ordered In0.5Ga0.5Te0.25Se0.25S0.5 (space group Cm, #8) by rVV10 → heat of formation -0.51 eV per atom
ordered SrPdSb0.75As0.25 (space group Imm2, #44) by r2SCAN → ρ 6.346 g/cm^3, average nearest-neighbor distance 2.812 Å, lattice parameter a 4.472 Å, b 18.42 Å, c-axis length 7.728 Å, mean Sb–neighbor distance (3 nearest neighbors) 2.604 Å
BeHgGeTe4 (space group I-4) by v2-sregTM → hole effective mass (harmonic mean over directions) 0.185 m_0
Sr2TiO3F2 (space group P4/nmm, #129) by HISS → computed minimum direct energy gap 5.562 eV
magnesite (MgCO3) (space group R-3c, #167), (0001) in-plane biaxial strain of +0.75% by PBEsol → (0001) out-of-plane strain -0.598 %
KNa2TlBr2Cl2 (space group P2/m, #10) by PBEsol → shear sound speed (polycrystalline) 1.614 km/s, Θ_D (elastic) 175.6 K
HfPtSi (space group Pnma, #62) by BEEF-vdW → computed E_gap 0.00 eV
ordered Cd0.25Zn0.75S0.75Te0.25 (space group P3m1, #156) by r2SCAN (remark: without LO-TO splitting) → highest phonon wavenumber at q = 0 (without LO–TO splitting) 328 1/cm
ordered In0.8Ga0.2P0.8As0.2 (space group Imm2, #44) by r2SCAN → lattice parameter a 4.132 Å, b 4.133 Å, c-axis length 29.41 Å, ρ 4.814 g/cm^3, average nearest-neighbor distance 2.518 Å
L12 Ni3In, +2% strain applied along the [110] axis by r2SCAN → average volume per atom 12.7 Å3/atom
Sc2Au4Cu2B (space group I4/mmm, #139) by PBEsol → heat of formation -0.27 eV per atom
BaMgO2 (space group P4/mmm, #123) by PBEsol → highest zone-center phonon frequency of the computed cell 426.6 1/cm